Computed values

r²SCAN predicts that rhombohedral CdIn2SnO6 [R-3] has a formation energy of -1.66 eV atom⁻¹.